compound & space group & case & method & result \\
\hline
CdSnTe3 & R3m & (11-20) surface, 8.9 Å film & DFT (PBE) & average distance from each atom to its closest neighbor 2.867 Å; extent of the slab's atomic coordinates along the surface normal 8.257 Å; shortest interatomic distance 2.798 Å \\
Fe2CoNi & P4/mmm & (110)-oriented surface, slab thickness = 6.2 Å & DFT (PBE) & average distance from each atom to its closest neighbor 2.419 Å; extent of the slab's atomic coordinates along the surface normal 4.205 Å; shortest interatomic distance 2.363 Å \\
In3GaTe4 & Pm & two-dimensional crystal, 2L & r²SCAN+D3(BJ) & average distance from each atom to its closest neighbor 2.727 Å; separation of the outermost nuclei along the surface normal 14.36 Å; average interlayer spacing 8.831 Å \\
InSn & C2/m & (010) surface, 11.5 Å film & DFT (PBEsol) & average distance from each atom to its closest neighbor 3.165 Å; extent of the slab's atomic coordinates along the surface normal 9.601 Å; shortest interatomic distance 3.040 Å \\
AgCuPdSn & Pmn21 & (100) surface, 4.5 Å film & DFT (PBEsol) & average distance from each atom to its closest neighbor 2.657 Å; extent of the slab's atomic coordinates along the surface normal 2.527 Å; shortest interatomic distance 2.578 Å \\
chalcopyrite BeSiN2 & - & (110)-oriented surface, slab thickness = 5.8 Å & DFT (PBE) & average distance from each atom to its closest neighbor 1.680 Å; extent of the slab's atomic coordinates along the surface normal 4.429 Å; shortest interatomic distance 1.616 Å \\
CaBeZnGe2 & P4/nmm & (100) surface, 4.0 Å film & DFT-LDA & average distance from each atom to its closest neighbor 2.444 Å; extent of the slab's atomic coordinates along the surface normal 2.508 Å; shortest interatomic distance 2.258 Å \\
HfC & - & slab cut parallel to the (001) plane, ~14 Å thick, outermost Hf replaced by Zr & DFT (PBEsol) & average distance from each atom to its closest neighbor 2.272 Å; separation of the outermost nuclei along the surface normal 11.57 Å; distance from a substituted site to the nearest host atom in the film 2.230 Å \\
Zn2PI & R3m & (11-20) surface, 4.0 Å film & DFT (PBEsol) & average distance from each atom to its closest neighbor 2.341 Å; extent of the slab's atomic coordinates along the surface normal 2.752 Å; shortest interatomic distance 2.244 Å \\
B3As2Sb & P3m1 & (11-20)-oriented surface, slab thickness = 3.5 Å & r2SCAN meta-GGA & average distance from each atom to its closest neighbor 2.011 Å; extent of the slab's atomic coordinates along the surface normal 2.459 Å; shortest interatomic distance 1.961 Å \\
orthorhombic MnP & Pnma & (001) surface, 11.7 Å film & DFT (PBE) & average distance from each atom to its closest neighbor 2.271 Å; extent of the slab's atomic coordinates along the surface normal 10.95 Å; shortest interatomic distance 2.251 Å \\
In3GaAlSb5 & R3m & (11-20)-oriented surface, slab thickness = 9.0 Å & r2SCAN meta-GGA & average distance from each atom to its closest neighbor 2.737 Å; extent of the slab's atomic coordinates along the surface normal 7.675 Å; shortest interatomic distance 2.638 Å \\